At the DFT-PBEsol level, the (110) surface of Y8FeGa2 (C2/m) (9.5 Å film) shows a work function Φ of 3.2 eV. According to DFT-r2SCAN, RhBa3C3N3 (P6_3/m) has a formation energy from the elements of -0.8 eV atom⁻¹.